crystal & space group & case & functional & remark & result \\
\hline
Co & P6$_{3}$/mmc & vacancy-mediated Pd diffusion on the Co sublattice, hcp & DFT (r2SCAN) & In r2SCAN this host's supercell distorts by itself, as its close-packed layers shift by about 0.02 Å into pairs, which gains about 0.3 eV & migration barrier (in all three dimensions) 0.88 eV; top of the highest hop in which the guest moves 0.70 eV; activation energy of diffusion 2.54 eV \\
ScZrTi$_{2}$As$_{2}$(001) surface & I4mm & outermost layer Zr, subsurface As & DFT (r2SCAN) & - & work function 2.90 eV \\
Mg4ZrN4 & P-1 & O on N's site, site 2i at 0.35 0.34 0.49 & hybrid DFT (HSE06) & - & transition level above valence band (+1/0) 2.38 eV; transition level below conduction band (+1/0) 0.03 eV \\
PbCl2-type BaBrCl(101) surface & - & outermost layer Br, subsurface Ba, from the bulk band edges & hybrid DFT (HSE06) & - & electron affinity 2.18 eV \\
Ca6FeN5 & P63/mcm & (10-12) surface, ending in Ca over N, Ca, N, Ca and N, from the bulk band edges & hybrid DFT (HSE06) & - & electron affinity 0.87 eV \\
Y$_{2}$O$_{3}$ & Ia-3 & vacancy-mediated C diffusion on the O sublattice, bixbyite, q = 0 & hybrid DFT (HSE06) & - & migration barrier (in all three dimensions) 2.56 eV; top of the highest hop in which the guest moves 2.39 eV \\
Ti$_{2}$RhIrAs$_{2}$ & Pm & N dopant on an As site (N$_{\mathrm{As}}$), at (0.12, 0.5, 0.88) on the 1b Wyckoff position & r2SCAN with HSE06 band edges & - & transition level above valence band (0/-1) 0.93 eV; transition level below conduction band (0/-1) 0.79 eV; transition level above valence band (-1/-2) 1.02 eV; transition level below conduction band (-1/-2) 0.71 eV; transition level above valence band (-2/-3) 1.13 eV; transition level below conduction band (-2/-3) 0.60 eV \\
PtSnTe & Pca21 & N on Te's site & r2SCAN with HSE06 band edges & further charges may be stable & transition level above valence band (+1/-1) 0.03 eV; transition level below conduction band (+1/-1) 0.13 eV \\
CeYbS$_{3}$(011) surface & Cmcm & outermost layer S, subsurface S, S and Ce$_{2}$Yb$_{2}$ & DFT (r2SCAN) & - & work function 5.61 eV \\
PaH$_{2}$Cl$_{2}$ & R-3m & - & r2SCAN+rVV10 & - & magnetisation 0.14 T; spin polarisation at Fermi level 100 % \\
MnSn$_{5}$Se$_{6}$(131) surface & C2/m & outermost layer Se, subsurface MnSn$_{5}$Se$_{4}$ & r2SCAN+rVV10 & - & outer atoms move out from slab middle (Se) -0.23 Å \\
GdPdSb(0001) surface & P6$_{3}$mc & outermost layer half a plane of Gd, subsurface Pd and, on the other side, outermost layer half a plane of Gd, subsurface Sb & DFT (r2SCAN) & - & mean surface energy 1.26 J/m²; mean tensile surface stress averaged over directions 0.1 N/m \\